First-principles data

r2SCAN+rVV10 run on Sn2GeSe6 (space group P-31m), sheet, 2 layers finished: VBM depth below vacuum = 6.17 eV
GGA-PBEsol run on Pb₃SSe₂(010) surface (space group #71), 9.1 Å film finished: VBM depth below vacuum = 4.45 eV
r²SCAN run on Ga₂NAs(11-20) surface (space group #160), 7.1 Å film finished: VBM depth below vacuum = 5.12 eV
RPBE+D3 run on WZ AlAs(11-20) surface, 6.0 Å film finished: VBM depth below vacuum = 5.37 eV; vs experiment: AlAs (F-43m): ionisation energy = 6 eV
GGA-PBE run on ordered Al₀.₈₇₅Ga₀.₁₂₅Te₀.₅Se₀.₅, freestanding sheet finished: VBM depth below vacuum = 5.15 eV
GGA-PBEsol run on GaAlNAs(11-20) surface (space group #156), 5.3 Å film finished: VBM depth below vacuum = 5.10 eV
GGA-PBE run on NiGa₂S₄, freestanding sheet finished: VBM depth below vacuum = 4.48 eV
PBEsol+D3(BJ) run on alpha-cristobalite GeO₂(100) surface, 10.0 Å film finished: VBM depth below vacuum = 8.28 eV